Computed values

[r2SCAN on HSE06 geometries] monoclinic ZrO2 (space group P21/c), F on O's site next to Ge on Zr's site, charge 0, spin 1/2, on the O site with 3 Zr at a mean 2.09 Å, about C1 symmetry, nucleus: Zr with 7 O at 2.06 to 2.28 Å, 3.74 Å from the atom with the most spin (remark: this charge is never the stable one; the isotropic part lacks core polarization; in a test radical the isotropic part was over 25% off the all-electron value): ⁹¹Zr anisotropic hyperfine coupling constant b (A∥ = a + 2b) = -0.65 MHz